First-principles data

2H-molybdenum disulfide, Se substituting for S complexed with Re substituting for Mo, 2H polytype, at the measured lattice, charge -1, atom: Mo with 5 S at 2.38 to 2.44 Å and 1 Se at 2.56 Å, 2.6 Å from the defect
functional: PBEsol ΔSCF on r2SCAN geometries
remark: such values missed their lab check, which had only other elements
Mo 3d XPS chemical shift relative to the defect-free host: -0.75 eV